First-principles data

* Al3Ga2AsSb4 (#8), neutral As antisite on the Al site (As_Al) (site 2 of 3), 30-atom supercell, referenced to the pure elements: PET-OMat-S (machine-learned potential) formation energy E_f 1.39 eV
* ZnI2 (P-3m1): rev-vdW-DF2 cell volume per atom 32.0 Å3/atom
* MoW3S6Se2 (#8), 2D slab, number of layers: 1: PBE+D3(BJ) avg. NN distance r_NN 2.426 Å, thickness t measured between outermost atomic centres 3.306 Å, lattice constant a 6.378 Å, unit cell dimension b 11.03 Å
* AlYLiSi2 (#44), (100) slab, 8.1 Å slab: DFT-PBEsol WF 3.83 eV
* 1T-tin(IV) selenide, 2D slab, number of layers: 1: DFT (LDA) energy of cleavage 0.22 J m⁻²
* vacancy-ordered double perovskite caesium hexachloroplumbate(IV), (110) slab, 7.7 Å slab: DFT-PBE ionization energy 7.29 eV
* ordered CuI0.25Br0.75 (#215): DFT-PBEsol (remark: doubtful: differences from other cells or methods may come from unequal k-meshes, smearings or other settings) ε(0) 10.1
* AlB2-type yttrium diboride, neutral Y monovacancy (V_Y), 24-atom cell, Y-rich growth conditions: DFT-PBEsol formation energy E_f 5.09 eV
* TiNbO4 (#65), (100) slab, 13.2 Å slab: DFT-PBEsol WF 4.82 eV
* ordered Mg0.5Zn0.5O (#8), neutral O monovacancy (V_O) (site 2 of 8), 32-atom supercell, referenced to the pure elements: DFT-PBE formation energy E_f 5.26 eV
* rock-salt indium(III) nitride (#225), (001) slab, 9.3 Å slab: DFT-PBEsol specific surface energy 0.93 J m⁻²
* ordered Ga0.2Al0.8Sb (#44), (100) slab, 8.7 Å slab: HSE06+D3(BJ) computed lowest direct bandgap 1.285 eV; vs experiment: Ga0.2Al0.8Sb (alloy, F-43m): band gap 1.49 eV (300 K, cast ingot, p-type 8.6e17 to 2.8e18 cm-3, optical)